LAK on r2SCAN geometries predicts that an In atom (neighbours O at 2.02, 2.05, 2.12 and 2.22 Å; nearest metal Zn at 3.28 Å; 3.05 Å from the defect) at an O vacancy (charge +2; the missing O was bonded to 3 In and 1 Ga; nearest metals In at 2.1 Å, Ga at 2.3 Å, In at 2.5 Å, In at 3.0 Å and Ga at 3.3 Å) in InGaZnO4 (amorphous) (remark: such values missed their lab check, which had only other elements; a learned potential made the glass; includes a lasting rearrangement of the glass) has a quadrupole coupling C_Q of ¹¹⁵In of -238 MHz and a field-gradient asymmetry η of 0.53.